Calculated properties

FeIr4CuGa2 [P4/mmm]; r2SCAN; ⟨V_Bader⟩(Fe) 9.0 Å³; ⟨V_Bader⟩(Ir) 17.4 Å³; ⟨V_Bader⟩(Cu) 9.6 Å³; ⟨V_Bader⟩(Ga) 9.7 Å³